Formula & Symmetry & System & Functional & Result & measured \\
\hline
cementite-type Pd$_{3}$P & - & nonmagnetic calculation & r²SCAN & density 9.92 g/cm³; cohesive energy 4.43 eV/atom; states at Fermi level 0.323 per eV per atom & Pd3P (Pnma): density = 10.275 g/cm³ (x-ray) \\
Al3 B1 C1 & P6$_{3}$cm & - & r²SCAN & density 2.86 g/cm³; energy above competing phases -77 meV/atom; cohesive energy 5.11 eV/atom & - \\
Ga4 H1 Mg10 & I222 & nonmagnetic calculation & r²SCAN & density 3.05 g/cm³; cohesive energy 2.15 eV/atom; states at Fermi level 0.257 per eV per atom & - \\
Co7 Ge1 O48 Sr16 Te8 & P$\bar{1}$ & - & r²SCAN+U & density 5.98 g/cm³; energy above competing phases 37 meV/atom & - \\
Sb4 Sn3 Sr1 & Pnma & - & r²SCAN+rVV10 & density 6.02 g/cm³; energy above competing phases -21 meV/atom; cohesive energy 3.28 eV/atom; states at Fermi level 0.02 per eV per atom & - \\
Cs1 H3 Sr1 & Pm$\bar{3}$m & - & r²SCAN+rVV10 & density 3.29 g/cm³ & - \\
Cu2Cd3Cl8 & C2/m & - & r²SCAN+rVV10 & density 4.22 g/cm³; energy above competing phases 12 meV/atom; cohesive energy 2.92 eV/atom & - \\
α-CuV2O6 & P-1 & - & r²SCAN+U+rVV10 & density 4.51 g/cm³; energy above competing phases -18 meV/atom & - \\
CuAl2-type FeGe$_{2}$ & - & - & r²SCAN & density 7.77 g/cm³; energy above competing phases 127 meV/atom; cohesive energy 4.04 eV/atom; states at Fermi level 0.15 per eV per atom & density = 7.7 g/cm³ (tetragonal) \\
Ca7 Ge1 O48 Pd8 Te8 & P3 & - & r²SCANh & density 5.40 g/cm³; energy above competing phases 48 meV/atom & - \\
Cu3 Rb1 Se4 Ti1 & P$\bar{4}$3m & - & r²SCAN+rVV10 & density 4.64 g/cm³; energy above competing phases 169 meV/atom; cohesive energy 3.89 eV/atom & - \\
Al1 Fe1 O4 & P2$_{1}$/c & - & r²SCAN & density 4.56 g/cm³; energy above competing phases 66 meV/atom; cohesive energy 5.30 eV/atom & - \\
B2 Mo2 Ta1 & Cmmm & - & r²SCAN & density 11.16 g/cm³; energy above competing phases 20 meV/atom; cohesive energy 6.89 eV/atom; states at Fermi level 0.40 per eV per atom & - \\
Ni1 V12 & R$\bar{3}$m & - & revTPSS & density 6.48 g/cm³; states at Fermi level 0.84 per eV per atom & - \\
Ag2 Ba1 Ge2 & I4/mmm & - & r²SCAN & density 7.17 g/cm³; energy above competing phases 17 meV/atom; states at Fermi level 0.35 per eV per atom & - \\
Bi1 Hf1 & Cmcm & - & r²SCAN & density 13.10 g/cm³; energy above competing phases -11 meV/atom; cohesive energy 4.61 eV/atom; states at Fermi level 0.50 per eV per atom & - \\
Ga1 Ni2 Ta1 & Fm$\bar{3}$m & - & r²SCAN+rVV10 & density 11.88 g/cm³; energy above competing phases 34 meV/atom; cohesive energy 5.68 eV/atom; states at Fermi level 0.47 per eV per atom & - \\
Ag1 As1 In2 Se2 & Cc & - & r²SCAN & density 5.58 g/cm³; energy above competing phases 17 meV/atom; cohesive energy 3.07 eV/atom & - \\
Co1 Ga7 O28 Si8 & P1 & - & r²SCAN & density 4.19 g/cm³; energy above competing phases 47 meV/atom; cohesive energy 5.72 eV/atom & - \\
K8Li8Pb7AlF48 & C2 & - & PBE0 & density 3.85 g/cm³; energy above competing phases 15 meV/atom & - \\
In2 La1 Pd1 & Cmcm & - & DFT-LDA & density 8.84 g/cm³; energy above competing phases -4 meV/atom; states at Fermi level 0.85 per eV per atom & - \\
Al4 Cd1 S1 Sb4 & R3m & - & r²SCAN & density 4.28 g/cm³; energy above competing phases 9 meV/atom; cohesive energy 3.25 eV/atom & - \\
Al5 Ba1 Cu1 Pt1 & Imm2 & - & r²SCAN & density 5.71 g/cm³; energy above competing phases 2 meV/atom; cohesive energy 4.28 eV/atom; states at Fermi level 0.28 per eV per atom & - \\
Au1 Ge16 Ni47 & I4/mmm & - & r²SCAN & density 9.58 g/cm³; energy above competing phases 15 meV/atom; cohesive energy 4.67 eV/atom; states at Fermi level 0.43 per eV per atom & - \\
As32 F1 In32 & P$\bar{4}$3m & nonmagnetic calculation & r²SCAN & density 6.80 g/cm³; cohesive energy 2.77 eV/atom; states at Fermi level 0.642 per eV per atom & - \\
C3 Ta1 Ti2 & Pnma & - & GGA-PBEsol & density 8.42 g/cm³; energy above competing phases -1 meV/atom; states at Fermi level 0.26 per eV per atom & - \\
In1 N4 P1 Zn2 & Pmn2$_{1}$ & - & r²SCAN+rVV10 & density 6.04 g/cm³; energy above competing phases -25 meV/atom; cohesive energy 4.09 eV/atom & - \\
Cu4 Pt5 & I4/mmm & - & r²SCAN & density 16.44 g/cm³; energy above competing phases 56 meV/atom; cohesive energy 5.01 eV/atom; states at Fermi level 0.55 per eV per atom & - \\
monoclinic HfF$_{4}$ & - & - & r²SCAN & density 7.02 g/cm³; energy above competing phases 6 meV/atom; cohesive energy 6.05 eV/atom & density = 7.13 g/cm³ (monoclinic), cohesive energy = 5.97 eV per atom (heats of formation) \\
Ga1 O24 Pb7 Ti8 & P4mm & - & r²SCAN & density 7.14 g/cm³; energy above competing phases 52 meV/atom; cohesive energy 5.73 eV/atom & - \\
Cd31 Mn1 Se32 & P$\bar{1}$ & - & r²SCAN & density 6.85 g/cm³; energy above competing phases 103 meV/atom; cohesive energy 2.50 eV/atom & - \\
Nd3 Pt2 & R$\bar{3}$ & - & r²SCAN+rVV10 & density 10.49 g/cm³; energy above competing phases 12 meV/atom; states at Fermi level 0.90 per eV per atom & - \\